Simulation summary

Compound & Space group & Case & Method & Result \\
\hline
CsSn$_{15}$Te$_{15}$I & No. 1 & - & HSE06 & theoretical band-gap energy 0.60 eV \\
Li$_{2}$ThTe$_{3}$ & No. 70 & - & r2SCAN & V/N 30.0 Å³/atom \\
HgMn6O13 & P-1 & (001) surface, on: anion & r2SCAN+U & anion-site hydrogen adsorption energy ΔE$_{ads}$ -0.94 eV \\
K$_{3}$CuO$_{2}$ & No. 92 & - & the study of doping limits (r2SCAN, against HSE06's band edges) & p-type doping limit relative to the valence band maximum -0.24 eV; E$_{CBM}$ − E$_{pin}$ for n-type doping 0.60 eV \\